Q: What does r2SCAN on HSE06 geometries give for the complex formed by niobium incorporated on the hafnium sublattice and an oxygen-site vacancy (NbHf–VO) in monoclinic hafnium oxide (#14) (charge -2, spin 1/2, on the O site with 4 Hf at a mean 2.20 Å, about C1 symmetry, nucleus: O with 3 Hf at 2.03 to 2.15 Å, 3.5 Å from the atom with the most spin) (remark: in a test radical the isotropic part was over 25% off the all-electron value)?
A: The ¹⁷O isotropic hyperfine coupling constant is -9.88 MHz and the ¹⁷O dipolar hyperfine coupling T (A∥ = a_iso + 2T) is -3.33 MHz.

Task: estimate the r2SCAN on HSE06 geometries result for a molybdenum interstitial defect (Mo_i) in alpha-alumina (charge +1, spin 1/2, about Ci symmetry, nucleus: O with 4 Al at 1.88 to 2.14 Å and 1 Mo at 2.12 Å, 2.12 Å from the atom with the most spin, mean of 2 alike) (remark: in a test radical the isotropic part was over 25% off the all-electron value).
Answer: ¹⁷O isotropic hyperfine coupling constant -1.48 MHz and ¹⁷O dipolar hyperfine coupling T (A∥ = a_iso + 2T) -3.91 MHz